* FeIr6Pt (space group P4/mmm), point defect Ru_Ir (next to 2 Fe, 8 Ir and 2 Pt), 1 in 24: MACE-MPA-0 (machine-learned potential) substitution energy E_sub 0.0 eV